First-principles data

According to r2SCAN+D3(BJ), PtCuAl4 [#166] has an electronic DOS in a window of about ±0.4 eV centered on the Fermi energy of 0.331 states/eV per atom.

At the DFT (PBE) level, CrN [I4/mmm] (remark: doubtful) shows an electronic DOS in a window of about ±0.4 eV centered on the Fermi energy of 0.532 states/eV per atom.

According to DFT (LDA), the neutral point defect H_i in NiAl2 [#164] (27-atom supercell) has an electronic DOS in a window of about ±0.4 eV centered on the Fermi energy of 0.410 states/eV per atom.

According to rev-vdW-DF2, HfMoS3Te [#156] (remark: doubtful) has an electronic DOS in a window of about ±0.4 eV centered on the Fermi energy of 0.243 states/eV per atom.

At the DFT (PBEsol) level, the neutral point defect Al_Sb (site 1 of 5) in AlSb (aluminum antimonide) [#1] (30-atom supercell) shows an electronic DOS in a window of about ±0.4 eV centered on the Fermi energy of 0.467 states/eV per atom.

According to DFT (r2SCAN), Ti substituting for Ta in TaIrO4 [Pmn21] (1 in 4) has an electronic DOS in a window of about ±0.4 eV centered on the Fermi energy of 0.305 states/eV per atom.

According to DFT (PBEsol), the point defect Se_As in Ga4As3N [#215] (1/12 substitution) has an electronic DOS in a window of about ±0.4 eV centered on the Fermi energy of 0.080 states/eV per atom.

According to DFT (PBEsol), the neutral point defect V_Ti (next to 4 C and 2 N) in Ti4C3N [#221] (32-atom supercell) has an electronic DOS in a window of about ±0.4 eV centered on the Fermi energy of 0.211 states/eV per atom.

According to DFT (LDA), the neutral point defect P_Ga (site 2 of 3) in Ga3BP3Sb [#156] (32-atom supercell) has an electronic DOS in a window of about ±0.4 eV centered on the Fermi energy of 0.219 states/eV per atom.

At the DFT (r2SCAN) level, the point defect Ta_Mo (next to 8 Mo, 5 Nb and 1 Ti) in TiNb2Mo5 [#8] (ε_biaxial = -2.4%, strain plane (001) in the ordered-cell basis, Ta doping level 20%) shows an electronic DOS in a window of about ±0.4 eV centered on the Fermi energy of 0.756 states/eV per atom.

At the DFT (PBE) level, the neutral point defect V_Zr in ZrTi2N3 [#164] (24-atom supercell) shows an electronic DOS in a window of about ±0.4 eV centered on the Fermi energy of 0.370 states/eV per atom.

At the DFT (PBE) level, the point defect O_N (next to 4 Hf, 1 Ti and 1 Zr) in Hf2ZrTi2N5 [#139] (4% O substitution) shows an electronic DOS in a window of about ±0.4 eV centered on the Fermi energy of 0.383 states/eV per atom.

According to DFT (LDA), the neutral point defect V_Ge (site 1 of 2) in Si2CGe [#156] (32-atom supercell) has an electronic DOS in a window of about ±0.4 eV centered on the Fermi energy of 0.150 states/eV per atom.

According to DFT (PBEsol), the point defect As_Si in CoNiSi4 [#123] (6.25% As doping, -1% biaxial strain in the (001) plane) has an electronic DOS in a window of about ±0.4 eV centered on the Fermi energy of 0.201 states/eV per atom.

At the optB88-vdW level, ordered Hf0.75Ti0.25N [#166] shows an electronic DOS in a window of about ±0.4 eV centered on the Fermi energy of 0.341 states/eV per atom.

At the DFT (PBE) level, the point defect Pb_Al (site 1 of 2) in D022 hafnium trialuminide [#139] (1/27 substitution) shows an electronic DOS in a window of about ±0.4 eV centered on the Fermi energy of 0.314 states/eV per atom.

At the DFT (LDA) level, P substituting for Si (site 6 of 8) in SnSi2 [Cm] (12.5% P) shows an electronic DOS in a window of about ±0.4 eV centered on the Fermi energy of 0.169 states/eV per atom.

At the DFT (LDA) level, a neutral In-on-Y antisite in YIn3N4 [Pm-3m] (32-atom cell) shows an electronic DOS in a window of about ±0.4 eV centered on the Fermi energy of 0.040 states/eV per atom.

According to DFT (PBE), the point defect C_N (site 2 of 6) in ordered Hf0.5Zr0.5N [#6] (16.7% C substitution) has an electronic DOS in a window of about ±0.4 eV centered on the Fermi energy of 0.288 states/eV per atom.

According to PBE+D3(BJ), the neutral point defect Nb_i in Nb2W2S7Se [#156] (36-atom supercell) (remark: doubtful: the average over energy may be far from the value at the Fermi level itself, and can even change the other way) has an electronic DOS in a window of about ±0.4 eV centered on the Fermi energy of 0.527 states/eV per atom.

At the rVV10 level, the point defect Li_Cu in Cu (copper) (1/27 substitution) shows an electronic DOS in a window of about ±0.4 eV centered on the Fermi energy of 0.288 states/eV per atom.

According to DFT (PBE), rock-salt zirconium nitride [#225] has an electronic DOS in a window of about ±0.4 eV centered on the Fermi energy of 0.316 states/eV per atom.

At the DFT (PBEsol) level, a free-standing 2D crystal of Ta3BrCl7 (remark: doubtful: the average over energy may be far from the value at the Fermi level itself, and can even change the other way) shows an electronic DOS in a window of about ±0.4 eV centered on the Fermi energy of 0.248 states/eV per atom.

At the rSCAN level, WMoPt2 [Pmm2] shows an electronic DOS in a window of about ±0.4 eV centered on the Fermi energy of 0.597 states/eV per atom, a Hill shear modulus of 153.2 GPa, a Young's modulus (Voigt–Reuss–Hill average) of 394.9 GPa and a ν_VRH of 0.288.